Computed values

Task: estimate the GGA-PBE result for a neutral S-on-Se antisite (site 4 of 5) in Cd6SSe5 (No. 156) (pure-element reservoirs, 36-atom supercell).
Answer: formation enthalpy 0.0 eV

Q: What does r²SCAN give for a neutral In-on-As antisite (site 2 of 2) in In5NP2As2 (No. 8) (pure-element reservoirs, 30-atom supercell)?
A: The formation enthalpy is 2.2 eV.

Q: What does GGA-PBEsol give for a neutral Ir-on-Rh antisite in IrRh4Al5 (No. 83) (pure-element reservoirs, 30-atom supercell)?
A: The formation enthalpy is 0.3 eV.

Task: estimate the r2SCAN+D3(BJ)-ATM result for a neutral Te-on-Sb antisite (site 1 of 3) in BiSb3Te6 (No. 1) (pure-element reservoirs, 30-atom supercell) (remark: doubtful: it includes the strain energy of another functional's geometry).
Answer: formation enthalpy 1.0 eV

Q: What does PET-OMat-S (machine-learned potential) give for a neutral Pb-on-Ca antisite in CaPbTi2O6 (P4mm) (40-atom cell, from the pure elements) (remark: doubtful: it relaxed to a cell whose proportions differ from the given one's by over 8%)?
A: The formation enthalpy is 3.7 eV.

Q: What does r2SCAN+rVV10 give for a neutral O vacancy (site 3 of 4) in PbSnO2 (No. 119) (pure-element reservoirs, 32-atom supercell) (remark: doubtful)?
A: The formation enthalpy is 4.4 eV.

Task: estimate the r²SCAN result for a neutral Se interstitial in Al2Se3 (R3) (30-atom cell, Al-rich).
Answer: formation enthalpy 2.9 eV

Task: estimate the GGA-PBE result for a neutral Zr vacancy in HfZrC2 (Pmmn) (32-atom cell, from the pure elements) (remark: doubtful: it includes the strain energy of another functional's geometry).
Answer: formation enthalpy 8.8 eV

Q: What does PET-OMat-S+D3(BJ) (machine-learned potential) give for a neutral Ga vacancy in InGaAl2O6 (No. 146) (pure-element reservoirs, 40-atom supercell)?
A: The formation enthalpy is 8.4 eV.

Q: What does GGA-PBEsol give for a neutral Zn-on-Mg antisite in MgZnO2 (No. 187) (pure-element reservoirs, 32-atom supercell)?
A: The formation enthalpy is 2.7 eV.

Q: What does r²SCAN give for a neutral As vacancy (site 2 of 5) in In6PAs5 (No. 1) (pure-element reservoirs, 24-atom supercell)?
A: The formation enthalpy is 2.8 eV.

Task: estimate the SevenNet-0+D3(BJ) (machine-learned potential) result for a neutral In-on-Ga antisite in CuPt-ordered InGaAs2 (R3m) (28-atom cell, from the pure elements).
Answer: formation enthalpy 0.2 eV